Simulation summary

Within RPBE + transition-state theory with r2SCAN vibrations, zirconium monosilicide [Cmcm] (off-stoichiometric, +0.2 at.% Si) (remark: the same calculation in r2SCAN missed its lab check on diffusion in compounds; a lower path may exist) is found to have a Arrhenius activation energy at 300 °C of the net-transport (not tracer) diffusivity of Zr (along c) of 3.07 eV, a log10 of the net-transport (not tracer) diffusivity of Zr in cm²/s at 100 °C (along c) of -46.9, a log10 of the net-transport (not tracer) diffusivity of Zr in cm²/s at 300 °C (along c) of -32.5 and a log10 of the net-transport (not tracer) diffusivity of Zr in cm²/s at 400 °C (along c) of -28.4.

ZrAl [Cmcm] (off-stoichiometric, +0.2 at.% Al) was studied in RPBE + transition-state theory with r2SCAN vibrations (remark: the same calculation in r2SCAN missed its lab check on diffusion in compounds; a lower path may exist), where its Arrhenius activation energy at 300 °C of the net-transport (not tracer) diffusivity of Zr (along c) equals 3.45 eV, its log10 of the net-transport (not tracer) diffusivity of Zr in cm²/s at 100 °C (along c) equals -49.2, its log10 of the net-transport (not tracer) diffusivity of Zr in cm²/s at 300 °C (along c) equals -33.3 and its log10 of the net-transport (not tracer) diffusivity of Zr in cm²/s at 400 °C (along c) equals -28.7.

Within PBEsol + transition-state theory with r2SCAN vibrations, zirconium disilicide [Cmcm] (off-stoichiometric, +0.2 at.% Si) (remark: the same calculation in r2SCAN missed its lab check on diffusion in compounds; a lower path may exist) is found to have a Arrhenius activation energy at 300 °C of the net-transport (not tracer) diffusivity of Zr (along b) of 5.34 eV, a log10 of the net-transport (not tracer) diffusivity of Zr in cm²/s at 100 °C (along b) of -75.3, a log10 of the net-transport (not tracer) diffusivity of Zr in cm²/s at 300 °C (along b) of -50.1 and a log10 of the net-transport (not tracer) diffusivity of Zr in cm²/s at 400 °C (along b) of -43.1.